BaYS2 (R-3m); r2SCAN+rVV10; states at the Fermi level per eV per atom of its element (Ba 5d) 0.56; states at the Fermi level per eV per atom of its element (Y 4d) 0.68; states at the Fermi level per eV per atom of its element (S 3p) 0.053
Au2AgPd3 (Cmmm, No. 65); DFT-r2SCAN; states at the Fermi level per eV per atom of its element (Pd 4d) 0.57; states at the Fermi level per eV per atom of its element (Ag 4d) 0.062; states at the Fermi level per eV per atom of its element (Au 5d) 0.13